Calculated properties

With HSE06-D3(BJ)//r2SCAN+rVV10, we obtain for the etch step *OH + *OH → *O + H2O(g) (H2O forming from OH and a neighbouring OH; once the site has reacted with 2 HCl) on bare GeO2 rutile (110) (simulation cell of 1.07 nm²) (remark: not checked against measurements; other bonds change too; sensitive to the slab's thickness; the initial surface may have a lower form) a reaction energy (to the separated products, at the best site found) of 2.19 eV.
Calculations on an O atom (neighbours Ga at 1.90 Å (which has 4 O), Ga at 1.93 Å (4 O), Ga at 1.98 Å (5 O); 2.38 Å from the defect) at an O vacancy (charge 0; the missing O was bonded to 3 Ga; nearest metals Ga at 1.5 Å, Ga at 1.6 Å, Ga at 2.4 Å, In at 3.4 Å and Ga at 3.4 Å) in amorphous indium-gallium oxide (1:1 In:Ga) (broadening of 1 eV, energy axis shifted so the ZnO peak matches experiment) with LAK with a full core hole on r2SCAN geometries (remark: not checked against measurements; a learned potential made the glass) yield a σ_abs at the only O K-edge peak of 1.27 Mb.